First-principles data

formula & symmetry & system & functional & remark & highest phonon wavenumber at q = 0 (without LO–TO splitting) [1/cm] \\
\hline
SrW$_2$O$_6$ & No. 12 & -0.5% biaxial strain in the (001) plane & HISS+SOC & without LO-TO splitting & 825 \\